At the DFT (r2SCAN) level, Cu2CdGeTe4 in I-42m (at 1 GPa) (remark: without LO-TO splitting) shows a highest Γ-point phonon frequency of 228 cm^-1. At the PET-OMat-S (machine-learned potential) level, In3 Pd2 Ti1 Zr2 in Amm2, #38 shows a formation energy from the elements of -0.47 eV/atom. According to rVV10, H2SO4 in C2/c (at 3 GPa) has a lowest zone-center optical phonon frequency (negative if imaginary) of 50.59 cm^-1. According to AM05, Ag1 C1 Lu2 in R-3m, #166 has a volume per atom of 18.8 Å3/atom. According to MVS, Ca1 F6 K1 Sc1 in P-6, #174 (remark: doubtful) has a hole eff. mass (directional harmonic avg.) of 5.779 m_0. According to DFT-PBEsol, Al3 Ga1 N4 in P-43m, #215 (under biaxial strain of -0.75% in the (111) plane) has a volume per atom of 10.6 Å3/atom. According to r²SCAN-L, B6 Ta1 Ti2 in P6/mmm, #191 has a formation energy from the elements of -0.93 eV/atom. According to PBEsol+U, paramontroseite VO2 in Pnma (+1% biaxial strain in the (001) plane) has a near-Fermi-level density of states (DOS, window half-width ≈ 0.4 eV) of 0.122 states/eV per atom, a spin polarization P close to the Fermi level of 99.98 % and a maximum local spin moment of 1.089 μB.